At the r2SCAN level, LiSbTeSe (space group #160) shows a crystal density of 5.32 g cm⁻³, a decomposition energy (negative if stable) of 55 meV per atom and an E_coh per atom of 2.83 eV atom⁻¹.